Simulation summary

Within mBEEF, ScRhAu2 (P4/mmm, no. 123) is found to have a formation enthalpy of -0.8 eV atom⁻¹.

Within LDA, FeSi2 (P4/mmm, no. 123) is found to have a formation enthalpy of -0.6 eV atom⁻¹. Experimentally, it has a formation enthalpy of -77.8 kJ/mol (tetragonal).

Within PBEsol, Hf2Zr3N4 (P-3m1, no. 164) is found to have a formation enthalpy of -1.7 eV atom⁻¹.

AgTl2AlF6 (Fm-3m) was studied in LAK, where its formation enthalpy equals -2.8 eV atom⁻¹.

SrPdP (P-6m2, no. 187) was studied in LAK, where its formation enthalpy equals -1.0 eV atom⁻¹.

SOBr2 (P21/m, no. 11) was studied in rVV10, where its formation enthalpy equals -0.7 eV atom⁻¹.

Within HSE06, Ga4AlP2Bi3 (R3m) (remark: doubtful: it includes the strain energy of another functional's geometry) is found to have a formation enthalpy of -0.1 eV atom⁻¹.

Within RPA@r2SCAN, CdRh2Sn (Fm-3m, no. 225) is found to have a formation enthalpy of -0.4 eV atom⁻¹.

VTi2Se6 (R-3) was studied in rVV10, where its formation enthalpy equals -0.9 eV atom⁻¹.

Nb2Zr2C3 (R3m, no. 160) was studied in HSE06 (remark: doubtful: it includes the strain energy of another functional's geometry), where its formation enthalpy equals -0.8 eV atom⁻¹.

LiCd2InSe4 (I-42m, no. 121) was studied in LAK (remark: doubtful: it includes the strain energy of another functional's geometry), where its formation enthalpy equals -0.9 eV atom⁻¹.

Within GAM, Ni6BSn2 (Fm-3m, no. 225) is found to have a formation enthalpy of -0.3 eV atom⁻¹.